{"formula": "amorphous InGaZnO4 with a low mass density of 4.75 g cm⁻³", "case": "O atom (bonded to 1 In and 2 Ga; 2.87 Å from the defect) at an O vacancy holding one H (charge +1; as H on metal; the missing O was bonded to 2 In and 1 Ga; nearest metals Ga at 1.9 Å, In at 2.1 Å, In at 2.5 Å, Ga at 3.3 Å and In at 3.7 Å)", "xc": "r2SCAN", "remark": "such values missed their lab check; a learned potential made the glass", "¹⁷O quadrupolar coupling constant C_Q [MHz]": 5.67, "electric-field-gradient (EFG) asymmetry η": 0.54}